Computed values

magnesium lead tin selenide MgPbSn4Se6 in No. 10 by SCAN+rVV10 -> volume 26.4 Å^3/atom
rocksalt InP in No. 225, ε_biax = +0.5% in the (110) plane by DFT (r2SCAN) -> density 5.797 g/cm3, mean distance to the closest neighbouring atom 2.750 Å, shortest P–X distance (X in the first shell) 2.750 Å, maximum distance from P to its first-shell neighbors 2.761 Å, lattice strain perpendicular to the (110) planes -0.351 %; vs lab value: unstrained InP (F-43m): density = 4.787 g/cm³ (300 K)
intermetallic Zn3Cd in No. 166 by DFT (r2SCAN) (remark: doubtful) -> DOS within ~0.2 eV of E_F 0.331 states/eV per atom, average v_F 10.75 10⁵ m/s
In3GaAs3Sb in No. 25 by sX-LDA -> calculated band gap 0.00 eV
KTlTeSe4 in No. 8, ε_biax = +0.8% in the (001) plane by DFT (PBEsol) (remark: doubtful) -> static dielectric constant κ 30.9
intermetallic TaNb2Mo5 in No. 139, ε_biax = -1.5% in the (001) plane, all other strains zero by DFT (r2SCAN) (remark: without LO-TO splitting) -> highest Γ-point phonon frequency 270 cm^-1
Pb3CdS2Se2 in No. 160 by hybrid DFT (HSE06) -> calculated min. direct gap 0.926 eV
full-Heusler TiPd2Sn by DFT (PBEsol) -> volume 16.2 Å^3/atom
Ba2LaLuPd4P4 in No. 12 by HISS -> DOS within ~0.4 eV of E_F 0.192 states/eV per atom, mixing energy relative to BaLaPd2P2 and BaLuPd2P2 in the P-3m1 structure 13.93 meV per atom
Ga3AlNSb3 in Pmm2 by hybrid DFT (HSE06) -> softest optical mode frequency at q = 0 (negative if unstable) -84.30 cm^-1
rubidium potassium gold antimonide RbK4AuSb2 in No. 166 by PBEsol+D3 -> harmonic mean of the directional hole effective masses 0.697 m_0
indium aluminum phosphide InAl2P3 in No. 119, [001] axis strained uniaxially by +2% by PET-OMat-S (machine-learned potential) -> volume 22.7 Å^3/atom
intermetallic Pd6Au2CdAg3 in No. 107 by DFT (PBEsol) (remark: without LO-TO splitting) -> highest Γ-point phonon frequency 203 cm^-1
Zn4SnGeO8 in F-43m by DFT (PBEsol) -> K_0 173 GPa
magnesium mercury zinc sulfide MgHg2Zn2S5 in No. 44 by PET-OMAD-S (machine-learned potential) -> K_0 64 GPa
indium copper hafnium selenide InCuHfSe3 in No. 63 by DFT (PBEsol) -> elastic Debye temperature θ_D 218.5 K
intermetallic Ti2NbIr in No. 40 by DFT (r2SCAN) -> DOS within ~0.2 eV of E_F 0.958 states/eV per atom
aluminum indium oxide Al7InO12 in No. 6 by DFT (PBEsol) -> CBM effective mass 0.41 m_0
calcium gallium bismuth oxide CaGa2Bi2O7 in No. 155 by SevenNet-l3i5 (machine-learned potential) -> softest optical mode frequency at q = 0 (negative if unstable) -84.50 cm^-1
intermetallic CaNiAg4 in No. 187 by SevenNet-0 (machine-learned potential) -> second-order elastic constant C44 19.86 GPa, Voigt-Reuss-Hill Poisson ratio ν_VRH 0.364, aggregate compressional wave velocity V_P 3.845 km s⁻¹, polycrystalline transverse sound velocity 1.778 km s⁻¹, elastic Debye temperature θ_D 219.3 K
A15 Mo3Sn in Pm-3n by PET-MAD-S 1.6 (machine-learned potential) (remark: without LO-TO splitting) -> highest Γ-point phonon frequency 234 cm^-1
Zn3Be3Se5Te in P3m1 by r2SCAN+SOC -> calculated band gap 2.02 eV
indium gallium phosphide In5Ga3P8 in No. 160 by PET-OMAD-S (machine-learned potential) -> volume 23.4 Å^3/atom
SrCoF6 in R-3m, +1.5% uniaxial strain along [1-100] by DFT (r2SCAN) -> net magnetic moment μ 0.62 μ_B/atom
MnGaSn in I4mm, +1.5% biaxial strain in the (001) plane by DFT-LDA -> DOS within ~0.4 eV of E_F 0.786 states/eV per atom, maximum site-projected spin moment 3.028 Bohr magnetons
SnPb2CGe2 in No. 119 by DFT-LDA -> volume 25.7 Å^3/atom
Ba2Ag2SeTeBr2 in No. 99 by MN12-L -> CBM effective mass 0.35 m_0
platinum iridium silicide Pt3IrSi2 in No. 8 by r2SCAN+rVV10 -> DOS within ~0.2 eV of E_F 0.178 states/eV per atom
Mg2BrI3 in Pm, -3% uniaxial strain along [010] by HSE06+D3 -> softest optical mode frequency at q = 0 (negative if unstable) 64.23 cm^-1
SrInAgSe3 in Cmcm, on the lattice of SrYAgSe3 by HSE12+SOC -> calculated band gap 0.90 eV
zirconium tin oxide ZrSn2O6 in No. 162 by DFT-LDA -> volume 11.8 Å^3/atom
Pb4CaTe5 in I4/mmm by DFT (r2SCAN) (remark: without LO-TO splitting) -> highest Γ-point phonon frequency 163 cm^-1